CsScF4 [I-4m2, No. 119], (100) surface plane, 4.1 Å film | PBE | computed smallest direct gap: 6.103 eV
RbKCu2O4 [Amm2], (010) surface, 9.4 Å film | PBEsol (remark: doubtful) | computed E_gap: 0.45 eV